First-principles data

In₂PdZr (#63)
functional: LDA
near-Fermi-level density of states (DOS, window half-width ≈ 0.2 eV): 0.605 states/eV per atom

GaPd₂LaGe (#129)
functional: rev-vdW-DF2
near-Fermi-level density of states (DOS, window half-width ≈ 0.2 eV): 0.638 states/eV per atom